Calculated properties

formula; symmetry; functional; result
ordered Ta0.25Nb0.75As0.25P0.75; Pmm2; PET-OMat-S (machine-learned potential); volume 16.5 Å³/atom
MgCdZnS3; Cm; r2SCAN; "lattice constant a 13.23 Å; lattice constant b 3.973 Å; lattice constant c 5.657 Å; density 3.683 g/cm³; mean distance to the nearest neighbour 2.391 Å; mean distance from S to its 4 nearest neighbours 2.444 Å"